CsKH2S2 in Pm by DFT-HSE06 → theoretical smallest direct gap 4.052 eV
rhombohedral RbYSSe in R3m, no. 160 by DFT-PBEsol → theoretical smallest direct gap 2.605 eV